compound	system	method	remark	result
near-interface Ga dangling bond (three N neighbours) with an extra S, Si3N4 on polar-face GaN	at a depth of 0.6 Å in GaN, measured from interface 1 between its Ga face (0001) and Si3N4	hybrid DFT (HSE06)	one site in one model; the passivant also bonds to other atoms; its rebonding leaves an atom further out short of a bond; this method missed its lab check	A_iso(14N) of the atom with the highest spin population, q = +2 26.6 MHz
V_O with added N near the a-Al2O3/a-In3GaZn2O8 interface	2.6 Å from interface 1 on the amorphous In3GaZn2O8 side	hybrid DFT (HSE06)	one site in one model; the defect moves or rebonds away from this site; this method missed its lab check	A_iso(14N) of the atom with the highest spin population, q = +4 38.5 MHz
N-on-O substitution near the SiO2/polar GaN interfaces	interface 2, GaN (000-1) (N face)/amorphous SiO2, d = 1.2 Å into the SiO2, site bonded to 2 Si atoms	hybrid DFT (HSE06)	one site in one model; this method missed its lab check	A_iso(14N) of the atom with the highest spin population, q = 0 38.0 MHz
Al vacancy near the SiO2/polar-Al0.25Ga0.75N interfaces	3.9 Å inside Al0.25Ga0.75N from its N-polar (000-1) interface with SiO2 (interface 2), bonded to 4 N	hybrid DFT (HSE06)	one site in one model; this method missed its lab check	A_iso(14N) of the atom with the highest spin population, q = -2 32.6 MHz